First-principles data

HSE run on Cs2PbCl2Br2 (0 0 1) surface (space group I4/mmm), film thickness 8.9 Å finished: electron affinity = 2.21 eV
r²SCAN run on Hg2SiS4 (1 0 1) surface (space group I-42m), film thickness 5.0 Å finished: electron affinity = 4.04 eV
r2SCAN+rVV10 run on Co2P2O7 (0 1 0) surface (space group P2_1/c), film thickness 14.5 Å (remark: not the ground state) finished: electron affinity = 4.74 eV
HISS+SOC run on SnPt2O6 (tin platinum oxide) (space group C2/m), nanosheet, 2-layer finished: electron affinity = 4.62 eV
HSE run on karelianite (V2O3), (11-20) surface, film thickness 9.5 Å (remark: doubtful) finished: electron affinity = 4.18 eV
r²SCAN run on LuScO3 (lutetium scandium oxide) (space group P6_3/mmc), (11-20) surface, film thickness 3.5 Å finished: electron affinity = 2.03 eV
GGA-PBEsol run on MgCd2ZnS4 (magnesium cadmium zinc sulfide) (space group R3m), (11-20) surface, film thickness 4.0 Å finished: electron affinity = 3.79 eV
HSE run on InGaPAs (0 1 0) surface (space group Pmm2), film thickness 14.2 Å finished: electron affinity = 4.11 eV